First-principles data

Q: What does r2SCAN+rVV10 give for PbSb2(AsPO7)2(PO4)2 (R-3)?
A: The ΔEf is -1.74 eV/atom.

Task: estimate the the study of doping limits (r2SCAN, against HSE06's band edges) result for K2ZnO2 (Ibam).
Answer: p-type dopability limit above the valence band edge 0.09 eV and n-type Fermi-level pinning position below the conduction band edge 0.65 eV

Task: estimate the PBEsol result for Cr8Mn (I4/mmm) (face: (0 0 1)).
Answer: weighted surface energy γ̄ (Wulff shape) 3.68 J m-2, flatness of the crystal's equilibrium form 1, equilibrium crystal shape (ECS) elongation 1, sphericity of the Wulff shape 0.95, formation energy of a 5 nm nanoparticle 0.335 eV/atom and proportion of the equilibrium crystal habit covered by {001} faces 4 %

Task: estimate the r2SCAN result for Mn3B(001) surface (Cmcm).
Answer: surface energy σ 2.52 J m-2

Task: estimate the r2SCAN result for Th4Ge3Bi(100) surface (Pm-3m) (remark: on the ThGe side of (100), with the saddle 0.16 eV below the gas).
Answer: NH3 dissociation barrier starting from the gas-phase molecule at the r2SCAN level 0.00 eV

Task: estimate the r2SCANh result for Ra3Si2Te2 (P2/c).
Answer: ΔEf -1.24 eV/atom

Task: estimate the r2SCAN+rVV10 result for Cs2BiInS4(121) surface (P2/c).
Answer: ionisation energy 4.31 eV

Q: What does r2SCAN give for SrZr2CN2 (P-3m1)?
A: The ΔEf is -1.35 eV/atom.

Task: estimate the r2SCAN result for CsPaAsP (R-3m).
Answer: average volume per atom 32.2 Å³/atom

Task: estimate the r2SCAN result for MnAuCd (I4mm).
Answer: largest local moment 4.28 μ_B, saturation magnetization 0.97 T, magnitude of the spin polarization at the Fermi level 19 % and energetic preference for ferromagnetism over the lowest-lying alternative ordering 47.6 meV per magnetic atom

Task: estimate the r2SCAN result for CuVMo3S8 (Pnma).
Answer: G-modulus 41 GPa and elastic modulus 103 GPa

Task: estimate the HSE06+D3 result for CaHg2Cd2O4(OH)Cl (R-3m).
Answer: magnetic moment per atom 0.00 Bohr magnetons per atom

Task: estimate the r2SCAN+U result for Y2MgNiO6 (P2_1/c).
Answer: mass density 5.56 g/cc and energy relative to competing phases 13 meV atom⁻¹

Task: estimate the r2SCAN result for Ba3Mg2Sn3 (Cmcm).
Answer: ΔEf -0.72 eV/atom

Task: estimate the r2SCAN result for BaNb2O6 (P-3).
Answer: self-trapping energy EST for electrons 0.89 eV, energy of the self-trapped electron level below the conduction band edge 2.25 eV and Nb-site electron polaron level below the conduction band edge 2.25 eV

Q: What does r2SCAN give for NdMoN3 (R-3c)?
A: The ΔEf is -0.95 eV/atom.

Q: What does r2SCAN+rVV10 give for K3Sc4Te8 (C2/m)?
A: The average volume per atom is 32.0 Å³/atom.

Q: What does r2SCAN give for AlGe8 (C2/m)?
A: The ΔEf is 0.04 eV/atom.

Task: estimate the r2SCAN+rVV10 result for KLi2NbS4 (I-42m).
Answer: computed E_gap 2.40 eV

Task: estimate the r2SCAN+rVV10 result for Rb8Hg4InVSi2Te16 (P-42m).
Answer: magnetic moment per atom 0.00 Bohr magnetons per atom

Q: What does r2SCAN+rVV10 give for Al2SiTe(211) surface (I-42d)?
A: The surface energy σ is 0.89 J m-2.

Q: What does r2SCAN give for NiHf(BO3)2(01-12) surface (R-3)?
A: The adsorption energy of intact H2 (r²SCAN) is -0.17 eV.

Task: estimate the r2SCAN+U result for FeTaO4 (I4_1md).
Answer: ΔEf -2.57 eV/atom

Task: estimate the r2SCAN result for Ba4Sr5Mn8TiO27 (R3m).
Answer: mass density 5.47 g/cc, energy relative to competing phases 54 meV atom⁻¹ and cohesive energy 5.43 eV/atom